Calculated properties

[HSE06 hybrid DFT] rhombohedral Fe₃Pt (space group R-3m), (0001) facet, film thickness 5.2 Å: electronic density of states near the Fermi level (within about 0.2 eV) = 0.355 states/eV per atom, spin polarisation near the Fermi level = -29.84 %, highest spin moment of any atom = 3.247 μ_B
[r²SCAN+SOC] tetragonal Al₂IrO₆ (space group P4₂/mnm): electronic density of states near the Fermi level (within about 0.4 eV) = 0.337 states/eV per atom
[HSE06 hybrid DFT] orthorhombic MgTe₃Zn₂ (space group C222₁), (1 1 0) facet, film thickness 5.9 Å: γ_surf = 0.3 J/m^2
[DFT (PBEsol)] rhombohedral Cu₂Mg₄Y (space group R-3m), neutral missing Y atom (VY), 28-atom simulation cell: electronic density of states near the Fermi level (within about 0.4 eV) = 0.464 states/eV per atom
[DFT (PBEsol)] tetragonal AlPtRuTi (space group P4mm), (1 1 0) facet, film thickness 6.6 Å: γ_surf = 1.8 J/m^2
[DFT (PBEsol)] tetragonal Ag₃SiTe₄ (space group I-42m), (1 0 0) facet, film thickness 12.3 Å: calculated energy band gap = 0.2 eV
[N12] hexagonal FeGa₃Ge₂La₃ (space group P-62m), (10-10) facet, film thickness 12.3 Å (remark: doubtful: it includes the strain energy of another functional's geometry): γ_surf = 0.9 J/m^2
[HSE06 hybrid DFT] tetragonal Nb₂Pd (space group P4/nmm), Hf-on-Nb substitution (HfNb) (next to 13 Nb and 1 Pd), 1-in-16 replacement: electronic density of states near the Fermi level (within about 0.4 eV) = 0.674 states/eV per atom